Simulation summary

LC-ωPBE predicts that Ca1 Cl2 Hg1 (R$\bar{3}$m, rhombohedral) (+3.38% shear strain between [0001] and [11-20]) has a calculated E$_{gap}$ of 7.62 eV.

r2SCAN gives N2 Sc4 Se1 Sn1 (P$\bar{6}$m2, hexagonal) (on the lattice of Sc4SnC2Se) a calculated E$_{gap}$ of 0.00 eV.

HSE06 gives CaZnF5 (C2/c) (on the lattice of SrZnF5) a calculated E$_{gap}$ of 0.00 eV.

optB86b-vdW predicts that ordered Mg$_{0.75}$Zn$_{0.25}$Se (R$\bar{3}$m, rhombohedral) has a calculated E$_{gap}$ of 0.85 eV.